DFT-r2SCAN gives tetragonal BaPtSn3 [I4mm, no. 107] an enthalpy of formation of -0.74 eV per atom.